Q: What does RPBE on rescaled r2SCAN geometries give for a free-standing (001) slab, 1.11 nm thick, of nickel monosilicide (space group #62) (16 atomic layers thick, terminated on each side by Si 0.59 Å above the next Ni plane before relaxation, ordered top-side N adsorption at 5.9×10¹⁴ atoms/cm²) (remark: not checked against measurements)?
A: The energy of adsorption per nitrogen atom from 1/2 N2, negative when bound, neglecting zero-point vibrations is 0.26 eV.

Q: What does PBEsol on rescaled r2SCAN geometries give for a free-standing (11-20) slab, 0.68 nm thick, of ruthenium metal (space group #194) (slab of 5 atomic layers, ordered N adlayer (5 atoms/nm²) on the top surface) (remark: not checked against measurements)?
A: The energy of adsorption per nitrogen atom from 1/2 N2, negative when bound, neglecting zero-point vibrations is -0.89 eV.

Task: estimate the PBEsol on rescaled r2SCAN geometries result for a free-standing (110) slab, 2.94 nm thick, of molybdenum disilicide (space group #139) (slab of 13 atomic layers, ordered N adlayer (5.6 atoms/nm²) on the top surface) (remark: not checked against measurements).
Answer: energy of adsorption per nitrogen atom from 1/2 N2, negative when bound, neglecting zero-point vibrations -0.63 eV